Calculated properties

r2SCAN+rVV10 predicts that the reaction HfCp(NMe2)3 → C11H22HfN3* + H* (by C-H scission; HfCp(NMe2)3 = (cyclopentadienyl)tris(dimethylamido)hafnium) on Co(0001) (clean surface) (0.84 nm² supercell) (remark: crowded by its periodic images) has a Bader charge on the reacting Co atom in the transition state of 0.02 e, a Bader charge on the reacting C atom in the transition state of -0.40 e and a Bader charge on the reacting H atom in the transition state of -0.05 e.